Computed values

r2SCAN predicts that orthorhombic ZrAuGaAl (Pmmm) has an interband ε_2 at 0.5 eV of 26, an interband ε_2 at 0.75 eV of 25, an interband ε_2 at 1 eV of 23, an interband ε_2 at 1.25 eV of 21, an interband ε_2 at 1.5 eV of 19 and an interband ε_2 at 2 eV of 20.

r2SCAN+rVV10 predicts that orthorhombic Y₄CCl₆ (Pbam) has a density of states at the Fermi level of 0.31 per eV per atom.